At the DFT (r2SCAN) level, an O atom (bonded to 2 In and 1 Ga; 3.83 Å from the defect) at an O vacancy (charge +2; the missing O was bonded to 2 In and 1 Zn; nearest metals In at 1.9 Å, In at 2.3 Å, Zn at 2.4 Å, Ga at 3.4 Å and Ga at 3.5 Å) in InGaZnO4 in the amorphous phase (remark: not checked against measurements; a learned potential made the glass; includes a lasting rearrangement of the glass; without the cell's charged background, about 0.2 eV higher per unit of positive charge; with the core hole its sign may differ) shows an initial-state O 1s binding-energy shift (relative to its element's mean in the defect-free film) of -0.48 eV and an initial-state O 1s binding-energy shift (relative to the same atom without the defect) of 0.02 eV.

At the DFT (r2SCAN) level, tetragonal (P42/nmc) HfO2 with Mg on 3.12% of the cation sites and compensating vacancies on 1.56% of the O sites (clamped to the polar phase's (001) plane at +1% biaxial strain, in its own lowest orientation, one quasi-random Hf31MgO63 cell) (remark: not checked against measurements; the tetragonal cell is distorted, and is tetragonal only on average) shows a shortest edge of the pseudocubic cell of 5.051 Å, a middle edge of the pseudocubic cell of 5.078 Å and a longest edge of the pseudocubic cell of 5.291 Å.

According to rev-vdW-DF2, the reaction Mo((CH3)3CN)2* → Mo((CH3)3CN)* + (CH3)3CN* on Mo(321) has a Mo-N distance in the transition state (breaking bond) of 2.89 Å, a magnitude of the transition state's imaginary frequency (rigid slab) of 168 cm-1, a net Bader charge on the adsorbate in the transition state of -1.52 e and a zero-point correction to the forward barrier of -0.02 eV.

At the DFT (r2SCAN) level, B3-type GaN with Sc at 41.7% cation-site occupancy (stress-free, one quasi-random Ga28Sc20N48 cell) (remark: not checked against measurements) shows an energy relative to the wurtzite phase of 94.9 meV per formula unit.

At the RPBE level, S at the symmetric [1-210] tilt grain boundary with (10-11) boundary plane in hcp Ru (one solute atom per 0.66 nm²) (remark: only its sign in r2SCAN was checked against measurements) shows a Rice-Wang change in the work of separation per solute atom (negative if embrittling) (solute at its most stable site on either fracture surface) of -3.95 eV.

According to transition-state theory on RPBE//r2SCAN+rVV10, the reaction PH3(g) → PH2* + H* (dissociative adsorption) at the two atoms of one dimer (bare Ge and bare Ge) on clean Ge0.875Sn0.125(001)-(2×1) strained to Ge (−1.9%) (2.56 nm² cell) (remark: r2SCAN+rVV10 missed its lab check on barriers; one random arrangement of the alloy) has a log10 of the rate of crossing the barrier in s⁻¹ (from the gas at 1 Torr, per free site, 300 °C) of -2.4, a log10 of the rate of crossing the barrier in s⁻¹ (from the gas at 1 Torr, per free site, 400 °C) of -1.7, a log10 of the rate of crossing the barrier in s⁻¹ (from the gas at 1 Torr, per free site, 500 °C) of -1.2, a log10 of the rate constant of crossing the barrier in s⁻¹ (from the adsorbed state, 300 °C) of 5.2, a log10 of the rate constant of crossing the barrier in s⁻¹ (from the adsorbed state, 400 °C) of 6.3 and a log10 of the rate constant of crossing the barrier in s⁻¹ (from the adsorbed state, 500 °C) of 7.1.

At the optB88-vdW//r2SCAN+rVV10 level, the reaction O-H* + Mo(MeCp)(CO)2(NO) → O-Mo(CO)2(NO)* + MeCpH (Mo(MeCp)(CO)2(NO) = dicarbonyl(methylcyclopentadienyl)(nitrosyl)molybdenum) at a full inhibitor layer of bis(dimethylamino)dimethylsilane (bound by SiMe2(NMe2)2 + H* → SiC4H12N* + C2H7N; 1.8 per nm²) on amorphous Al2O3 with 7.2 OH per nm² (1.11 nm² cell) (remark: not checked against measurements; an unconfirmed saddle; one patch of a glass that a learned potential made; the slab has a lower form) shows a transition-state energy (relative to the separated reactants) of 1.40 eV, an activation barrier (from the adsorbed state) of 2.24 eV and a shift of the transition-state energy by the inhibitor (inhibited less uninhibited surface, each at its best site) of 1.40 eV.

According to hybrid DFT (HSE06), substitutional iron on the hafnium site (Fe_Hf) in baddeleyite-type HfO2 (in its lowest form at each charge) (remark: the spin is unsure; the supercell may bias an open shell's anisotropy; not checked against measurements) has a transition level above the valence band top at a hydrostatic volume change of -1.5% (0/-1) of 0.748 eV, a transition level above the valence band top at a hydrostatic volume change of +1.5% (0/-1) of 0.700 eV, a transition level above the valence band top at -2% biaxial strain in the (001) plane (0/-1) of 0.926 eV, a transition level above the valence band top at +2% biaxial strain in the (001) plane (0/-1) of 0.612 eV, a transition level above the valence band top at -1% strain under uniaxial stress along [100] (0/-1) of 0.760 eV and a transition level above the valence band top at +1% strain under uniaxial stress along [100] (0/-1) of 0.673 eV.